Calculated properties

1. K₂RhPu₃O₁₂ (potassium rhodium plutonium oxide) (P1): r2SCAN+U formation energy per atom -2.20 eV atom⁻¹
2. K₃YBi₂Te₆ (potassium yttrium bismuth telluride) (C2/m): r2SCAN+rVV10 formation energy per atom -1.04 eV atom⁻¹
3. intermetallic La₁₅Y₄In (P4/mmm): r2SCAN meta-GGA formation energy per atom -0.06 eV atom⁻¹
4. Hf6ZnGa (P4/mmm): r2SCAN meta-GGA formation energy per atom -0.17 eV atom⁻¹
5. Cs₃Na₂PuBr₉ (cesium sodium plutonium bromide) (P-3m1): r2SCAN+rVV10 formation energy per atom -1.85 eV atom⁻¹
6. LaNbO₄ (lanthanum niobium oxide) (I4₁/a): r2SCAN meta-GGA formation energy per atom -3.42 eV atom⁻¹
7. La5PdGe2 (Pbam): r2SCAN meta-GGA formation energy per atom -0.77 eV atom⁻¹
8. C12H10Cl3N2Sb (P-1): r2SCAN+rVV10 formation energy per atom -0.15 eV atom⁻¹
9. intermetallic Y₃CoAl₃Sn₂ (P-62m): r2SCAN meta-GGA formation energy per atom -0.64 eV atom⁻¹
10. intermetallic Ca₂Pd₃Al (R-3m): r2SCAN meta-GGA formation energy per atom -0.82 eV atom⁻¹
11. BaLuCuS₃ (barium lutetium copper sulfide) (Cmcm): r2SCAN meta-GGA formation energy per atom -1.96 eV atom⁻¹
12. K3Dy2BiTe6 (C2/m): r2SCAN+rVV10 formation energy per atom -1.34 eV atom⁻¹
13. intermetallic La₃Ga₄Al₇ (C2/m): r2SCAN meta-GGA formation energy per atom -0.50 eV atom⁻¹
14. intermetallic Y₈RuZn₂ (C2/m): r2SCAN meta-GGA formation energy per atom -0.22 eV atom⁻¹
15. AmCd₃P₃ (americium cadmium phosphide) (P6₃/mmc): r2SCAN meta-GGA formation energy per atom -0.54 eV atom⁻¹
16. Y5Rh4Pt (P4/mmm): r2SCAN meta-GGA formation energy per atom -0.95 eV atom⁻¹
17. FrRa₂Ni₂F₉ (francium radium nickel fluoride) (R3m): r2SCAN+U formation energy per atom -3.17 eV atom⁻¹
18. La3YbCu2O8 (P4mm): r2SCAN+U formation energy per atom -2.87 eV atom⁻¹
19. intermetallic Y₂Rh₅Zn₅ (Pmmm): r2SCAN meta-GGA formation energy per atom -0.57 eV atom⁻¹
20. C₄H₁₂GaNO (P2₁/c): r2SCAN+rVV10 formation energy per atom -0.21 eV atom⁻¹
21. ScAg6Zn5 (Cmmm): r2SCAN meta-GGA formation energy per atom -0.07 eV atom⁻¹
22. intermetallic La₂YAl₂ (P4/mbm): r2SCAN meta-GGA formation energy per atom -0.33 eV atom⁻¹
23. C10H8ClNO (P-1): r2SCAN+rVV10 formation energy per atom -0.13 eV atom⁻¹
24. LiPbNpO₅ (lithium lead neptunium oxide) (C2/c): r2SCAN meta-GGA formation energy per atom -2.26 eV atom⁻¹
25. intermetallic Er₆Zn₂₃ (Fm-3m): r2SCAN meta-GGA formation energy per atom -0.35 eV atom⁻¹
26. orthorhombic EuNiO₃ perovskite: r2SCAN+U formation energy per atom -2.15 eV atom⁻¹
27. B6Sb (R-3m): r2SCAN meta-GGA formation energy per atom 0.00 eV atom⁻¹
28. C₁₂H₂₆S₂ (P-1): r2SCAN+rVV10 formation energy per atom -0.17 eV atom⁻¹
29. LaPtZn2Al (Imm2): r2SCAN meta-GGA formation energy per atom -0.73 eV atom⁻¹
30. U₂CmO₆ (Cc): r2SCAN+U formation energy per atom -3.66 eV atom⁻¹
31. intermetallic Zn₃In₃Ga₈ (Immm): r2SCAN meta-GGA formation energy per atom 0.07 eV atom⁻¹
32. Ca₂MgRh₄P₃ (calcium magnesium rhodium phosphide) (P-4m2): r2SCAN meta-GGA formation energy per atom -0.97 eV atom⁻¹